DFT results

| Compound | Symmetry | Case | Functional | Remark | Highest phonon wavenumber at q = 0 (without LO–TO splitting) [cm⁻¹] |
|---|---|---|---|---|---|
| BaSrScFeO₆ | F4̄3m | - | hybrid DFT (HSE06) | not the ground state; without LO-TO splitting | 746 |
| Co<sub>2</sub>Cu<sub>4</sub>AgNi | Pmm2 | - | EAM (force field) | without LO-TO splitting | 285 |
| Hf<sub>2</sub>Ni<sub>12</sub>Si<sub>7</sub> | P-3 | - | MACE-MPA-0 (machine-learned potential) | without LO-TO splitting | 368 |
| B2 TiAu | Pm-3m | - | DFT (PBEsol) | without LO-TO splitting | 137 |
| WMoO<sub>6</sub> | R3m | - | PET-MAD-S 1.6 (machine-learned potential) | without LO-TO splitting | 1036 |
| HfTi2P4 | Immm | - | DFT (r2SCAN) | without LO-TO splitting | 392 |
| NiTlSe | C2/m | - | PET-OMat-S (machine-learned potential) | without LO-TO splitting | 282 |
| Ag<sub>2</sub>CdSiSe<sub>2</sub>Te<sub>2</sub> | Fmm2 | - | PET-OMAD-S (machine-learned potential) | without LO-TO splitting | 368 |
| Al<sub>6</sub>Te<sub>2</sub>Se<sub>3</sub>S | P3m1 | - | rev-vdW-DF2 | without LO-TO splitting | 444 |
| D022 TaAl<sub>3</sub> | - | - | DFT (PBEsol) | without LO-TO splitting | 361 |
| ZrPdSi3 | P2/m | - | PET-OMat-S (machine-learned potential) | without LO-TO splitting | 457 |
| TiCoAgAl | I-4m2 | - | DFT (PBEsol) | without LO-TO splitting | 358 |
| VAu | P4/mmm | - | DFT (PBEsol) | without LO-TO splitting | 236 |
| Rh<sub>2</sub>Cu<sub>3</sub>Pt<sub>3</sub> | C222 | - | PET-OMAD-S (machine-learned potential) | without LO-TO splitting | 234 |
| LaYAgAl | P4mm | - | PET-OMat-S (machine-learned potential) | without LO-TO splitting | 216 |
| Zr<sub>3</sub>Pt<sub>2</sub>NiSi<sub>3</sub> | P3m1 | - | DFT (PBEsol) | without LO-TO splitting | 307 |
| BaHgIn | C2/m | - | PET-OMat-S (machine-learned potential) | without LO-TO splitting | 115 |
| Ga<sub>2</sub>AlAs<sub>3</sub> | I-4m2 | +2.4% (001) biaxial strain, out-of-plane dimension fixed | DFT (PBEsol) | without LO-TO splitting | 353 |
| NaReF<sub>6</sub> | Fm-3m | - | SevenNet-0 (machine-learned potential) | without LO-TO splitting | 634 |
| ZrFeRh<sub>4</sub> | F-43m | - | SevenNet-0 (machine-learned potential) | without LO-TO splitting | 366 |
| Cs<sub>4</sub>NiPtSe<sub>4</sub> | Cm | - | SevenNet-l3i5 (machine-learned potential) | without LO-TO splitting | 210 |
| Rh<sub>5</sub>InAl<sub>4</sub> | P4/mmm | - | DFT (PBEsol) | without LO-TO splitting | 403 |
| InGa3PSb3 | Amm2 | - | PET-MAD-S 1.6 (machine-learned potential) | without LO-TO splitting | 308 |
| Ag<sub>7</sub>Ga | Pmmm | - | GFN1-xTB (tight binding) | without LO-TO splitting | 168 |
| MgRh<sub>2</sub>S<sub>4</sub> | Fd-3m | - | PET-OMat-S (machine-learned potential) | without LO-TO splitting | 382 |
| YAgAl | P-62m | - | DFT (PBEsol) | without LO-TO splitting | 262 |
| Ni<sub>2</sub>AgCu<sub>3</sub> | P4/mmm | - | EAM (force field) | doubtful: it relaxed to a cell whose proportions differ from the given one's by over 8%; without LO-TO splitting | 272 |
| Mn<sub>5</sub>Co<sub>6</sub>Si | Immm | - | MACE-MPA-0 (machine-learned potential) | without LO-TO splitting | 318 |
| GaAl<sub>3</sub>N<sub>3</sub>Sb | Cm | - | MACE-MPA-0 (machine-learned potential) | doubtful: it relaxed to a cell whose proportions differ from the given one's by over 8%; without LO-TO splitting | 793 |
| Ti<sub>3</sub>MoSi<sub>4</sub>C<sub>8</sub> | R3m | - | PET-OMat-S (machine-learned potential) | without LO-TO splitting | 809 |
| Hg<sub>4</sub>Se<sub>3</sub>Te | R3m | - | Stillinger-Weber (force field) | without LO-TO splitting | 212 |
| NiPdTi<sub>2</sub> | Pm | - | EAM (force field) | doubtful; without LO-TO splitting | 280 |